Computed values

When the solution-phase equilibrium [La(C₅H₇O₂)(H₂O)₇]²⁺ ⇌ [La(C₅H₇O₂)(OH)(H₂O)₅]⁺ + H⁺ + H₂O (solvent: water) (ligand, in any protonation state: acetylacetonate) is calculated with PBE0-D3(BJ)/SMD//B3LYP-D4 with 12 explicit outer waters (remark: the same calculation in ωB97M-V/SMD missed its lab check; the method's mean absolute error on like measurements is 2.2 log units), the pKa at 25 °C is 8.4. We ran r2SCAN+rVV10 on the reaction Si-C + HBr → Si-Br + H-C of one molecule with one Si-C bond in organosilicate glass (SiCOH) with CH2 as a quarter of its bridges (modelled as Si32C16O48H32) (at one 1.87 Å bond picked for a low transition state, with the attacked Si bonded to 2 O and 2 C, and the leaving C to 2 H and 2 Si at angles of 108°, 108° and 120° to the bond, with the molecule beside it, before it reacts) (remark: the glass is a bond-switching model) and found that its distance from the attacked Si to the leaving C is 1.88 Å, its distance from the attacked Si to the molecule's Br is 4.09 Å, its distance from the molecule's Br to the transferred H is 1.53 Å and its distance from the leaving C to the transferred H is 4.57 Å.